DFT results

When rhombohedral Co2NiCu3Sn6 [R-3, No. 148] (pressurized to 8 GPa) is calculated with N12, the volume is 16.2 Å³ per atom.